We ran r2SCAN+rVV10 on the ligand transfer F* + TiCl4 → Cl* + TiFCl3, which hands Cl to a top Al atom (originally bonded to 5 F; already with 1 Cl in place of as many F) on α-AlF3(01-12) at its fivefold site (1.92 nm² cell) (remark: other bonds change too; the ligand ends on another atom) and found that its chlorine-aluminum distance in the product between the atoms that were meant to bond is 3.67 angstrom.